With rev-vdW-DF2//r2SCAN+rVV10, we obtain for the reaction MoCl5 → MoCl5* (between the inhibitors) at a full inhibitor layer of butanethiol (bound by BuSH → C4H9S* + ½ H2; 5.9 per nm²) on bare Mo(110) slab (1.54 nm² supercell) (remark: not checked against measurements; the adsorbed precursor is ionized, so this holds only at about one per cell; the inhibitors move aside, over an unknown barrier; the top may be a constrained point on the way into the layer) a ΔE‡ (from the adsorbed state) of 3.00 eV. With r2SCAN+rVV10, we obtain for an unsupported 4-cation-layer (010) slab cleaved from ferroelectric o-ZrO$_2$ (Pca21) (polar axis along c, 2 O per surface replaced by 2 F each, per 27 Å² cell) (remark: not checked against measurements; it may have no barrier to the lower form; only metastable) a relaxation of the metal-layer spacing d_1,2 compared with the bulk crystal (first layer on the side with the higher vacuum energy level) of 0.3 %, a relaxation of the metal-layer spacing d_2,3 compared with the bulk crystal (first layer on the side with the higher vacuum energy level) of -0.8 % and a relaxation of the metal-layer spacing d_3,4 compared with the bulk crystal (first layer on the side with the higher vacuum energy level) of 8.3 %. With r2SCAN, we obtain for F interstitial in amorphous In-Ga-O (In:Ga = 1:1) (fluorine incorporated as fluoride, binding three indium atoms at 2.17, 2.18 and 2.24 Å, defect charge -1) (remark: a learned potential made the glass) a highest local vibrational mode frequency of the defect (harmonic, frozen host) of 410 cm⁻¹ and a q$_{Bader}$ of that F of -0.80 e. With r2SCAN+rVV10, we obtain for SiH4 adsorbed on zinc-blende ZnS(110), with one H2S for each top Zn, a third of them split into SH and H (molecular adsorption, coverage 0.82 nm⁻²) (remark: not checked against measurements; the surface is metastable, as it has a lower form) a ΔE$_{ads}$ (negative means binding) of -0.26 eV. With RPBE//rev-vdW-DF2, we obtain for Al(C2H5)2(hfac) adsorbed on Al-terminated θ-CuAl2(001) (hfac: hexafluoroacetylacetonate) (remark: the same calculation in rev-vdW-DF2 missed its lab check) a binding energy to the surface (negative if bound) of -0.54 eV and a formation energy (reference states: Al(s), CH$_4$(g), H$_2$O(g), HF(g), H$_2$(g)) of 12.44 eV. With r2SCAN molecular dynamics, we obtain for one impact of a neutral 15 eV Ar atom on rearranged form of amorphous SiO2 with F (0° off-normal, 0 K slab, initial line of flight 0.56 Å from F (z = 1.4 Å) and 0.92 Å from Si (z = 2.3 Å), depth z positive into the slab from the outermost host atom) (remark: the total energy wasn't well conserved; one trajectory, not a mean; a learned potential made the glass) an increase in potential energy at t = 72.4 fs of 9.14 eV, an increase in potential energy at t = 98.1 fs of 7.24 eV, an increase in potential energy at t = 218.1 fs of 8.25 eV, an increase in potential energy at t = 344.1 fs of 4.80 eV, an increase in potential energy at t = 470.1 fs of 4.53 eV and an increase in potential energy at t = 596.1 fs of 3.08 eV. With DLPNO-CCSD(T)/CBS//B3LYP-D4 plus ωB97M-V/SMD solvation, we obtain for the aqueous cleavage of the Si-N bond of Si(NH2)2-NH in the ring Si(NH2)2NH(SiH2NH) (a cluster model of silicon nitride) by water (3 further explicit waters, in pure water, an alternative to the lowest path found, associative path) (remark: this method missed its lab check; ωB97M-V's Si-N barriers are far below those from measured etch rates) a ΔG‡ at 25 °C (maximum rise in G from the reactants or any prior minimum) of 81.8 kJ/mol. Calculations on tetragonal (P42/nmc) Hf$_{0.5}$Zr$_{0.5}$O$_2$:Ga with Ga at a cation-site fraction of 6.25% and compensating V_O at an O-site fraction of 1.56% (Hf$_{15}$Zr$_{15}$Ga$_2$O$_{63}$ SQS supercell, one configuration, matched to the polar phase's (111) plane at -2% biaxial strain, own lowest-energy orientation) with LDA (remark: the same calculation in r2SCAN+rVV10 missed its lab check; the tetragonal cell is distorted, and is tetragonal only on average; the cell is held, and may deform if free) yield a tr(ε^S)/3 (static, relative) of 34.7, a strain-clamped static relative permittivity normal to the film, c axis at about 55° to the normal of 44.2, a smallest principal static relative permittivity, strain-clamped of 19.7, an intermediate principal value of the clamped static dielectric tensor of 33.1 and a maximum principal value of the clamped static dielectric tensor (constant strain) of 51.3. Calculations on RuO4 adsorbed on a full inhibitor layer of butylphosphonic acid (bound by BuPO3H2 → PC4H10O3* + ½ H2; 5.6 per nm²) on clean (100)-oriented TiN surface (1.78 nm² supercell) with rev-vdW-DF2//r2SCAN+rVV10 (remark: not checked against measurements; its electronic state is in doubt; the adsorbed precursor is ionized, so this holds only at about one per cell) yield a molecular adsorption energy, E(surface + molecule) − E(surface) − E(molecule) of -0.66 eV. Calculations on the gas-phase dissociative electron attachment e⁻ + AcOnBu → CH3CH2CH2CHOC(O)CH3 + H⁻ (parent molecule: butyl acetate) with ωB97M-V//ωB97X-D3(BJ) (remark: not checked against measurements) yield a thermodynamic threshold energy at 0 K of 3.37 eV. Calculations on an O atom (bonded to 2 In and 1 Zn; to 3 In and 1 Zn without the defect; 3.18 Å from the defect) at an O vacancy holding one H (charge +1; as H on metal; the missing O was bonded to 3 In and 1 Zn; nearest metals Zn at 2.1 Å, In at 2.1 Å, In at 2.6 Å, In at 3.1 Å and In at 3.2 Å) in amorphous In-Zn oxide (In:Zn = 1:2) with LAK on r2SCAN geometries (remark: such values missed their lab check; a learned potential made the glass) yield a C_Q(¹⁷O) of 4.13 MHz. Calculations on the reaction OH* + ethanedithiol → C2H5S2* + H2O (ethanedithiol = 1,2-ethanedithiol) on a-HfO$_2$ slab with 6.7 surface OH per nm² (1.19 nm² supercell, gas pressure 10 Pa) with transition-state theory on optB88-vdW//r2SCAN+rVV10 (remark: not checked against measurements; one patch of a glass that a learned potential made; the product isn't quite the equation's) yield an E$_a$,des of the gaseous product at 250 °C (Arrhenius) of 0.41 eV and a common logarithm of k$_{des}$ in s⁻¹ for the volatile product at 250 °C of 12.7.